According to PBEsol+DMFT, CoPt<sub>5</sub> (space group P-62m, no. 189) has a largest local d moment surviving at long times in the paramagnet of 1.716 μB and a max. instantaneous d moment of 1.968 μB.
At the BEEF-vdW level, AlB2-type B<sub>2</sub>Mg shows a N(E) within ~0.4 eV of E<sub>F</sub> of 0.218 states/eV per atom.
At the M11-L level, substitutional Ga on the Al site (GaAl) in AlIrMnNb (space group F-43m, no. 216) (12.5% Ga doping) (remark: doubtful: the average over energy may be far from the value at the Fermi level itself, and can even change the other way) shows a N(E) within ~0.4 eV of E<sub>F</sub> of 0.103 states/eV per atom.
At the WC level, Ag<sub>4</sub>Al<sub>2</sub>Mg(0001) (space group R-3m, no. 166) (film thickness 13.9 Å) shows a work function Φ of 3.94 eV.
According to r2SCAN, Pd<sub>2</sub>Se<sub>6</sub>Te(0001) (space group P-31m, no. 162) (film thickness 14.5 Å) has a work function Φ of 5.25 eV.
At the LDA level, substitutional P on the S site (PS) (site 3 of 3) in CdS<sub>3</sub>TeZn<sub>3</sub> (space group Cm, no. 8) (site fraction 1/12) (remark: doubtful: it includes the strain energy of another functional's geometry) shows a substitution energy E<sub>sub</sub> of 1.45 eV.
According to r2SCAN, Hf2MoPt (space group P4/mmm) has a N(E) within ~0.4 eV of E<sub>F</sub> of 0.618 states/eV per atom.
At the DD-r2SCANH level, Hg<sub>2</sub>S<sub>7</sub>SeZn<sub>6</sub> (space group Pm, no. 6) (distant pair) shows a calculated largest gap near E<sub>F</sub> of 2.390 eV and a calculated occupied-unoccupied gap of 2.390 eV.
According to N12, substitutional Ti on the La site (TiLa) in T′-phase CuLa<sub>2</sub>O<sub>4</sub> (site fraction 1/10) has a N(E) within ~0.4 eV of E<sub>F</sub> of 0.097 states/eV per atom.
At the r2SCAN level, Cu<sub>6</sub>La<sub>2</sub>P<sub>3</sub>(10-10) (space group P-62m, no. 189) (film thickness 6.2 Å) shows an average nearest-neighbour interatomic distance of 2.437 Å, a slab thickness between the outermost nuclei of 4.417 Å and a minimum nearest-neighbour distance of 2.303 Å.
According to PBEsol, Mo substituting for Ti (site 1 of 3) in Ti5Si (space group Cmmm) (1 in 30) has a substitution energy E<sub>sub</sub> of 0.21 eV.
According to SevenNet-l3i5 (machine-learned potential), CoRu<sub>3</sub>(0001) (space group P6<sub>3</sub>/mmc, no. 194) (film thickness 8.3 Å) has an E<sub>surf</sub> of 2.57 J m-2.
At the r2SCAN level, Cd<sub>2</sub>Mg<sub>2</sub>SeTe<sub>3</sub> (space group C2, no. 5) shows a bulk elastic modulus of 41 GPa.
According to HSE06, a (001)-oriented film of Ba<sub>4</sub>PPt (slab thickness of about 10 Å, indexed in the ordered cell, Pt atoms nearest the surface replaced with Au) has a calculated band gap of 0.00 eV.
According to HSE06, OTi<sub>3</sub>Zn<sub>2</sub> (space group P4<sub>1</sub>32, no. 213) has a formation energy of -1.05 eV/atom.
At the PBEsol level, a neutral Sb vacancy (VSb) (next to 1 Al and 3 Ga) in Al<sub>2</sub>AsGa<sub>2</sub>Sb<sub>3</sub> (space group P3m1, no. 156) (calculated in a cell of 32 atoms) shows a N(E) within ~0.4 eV of E<sub>F</sub> of 0.116 states/eV per atom.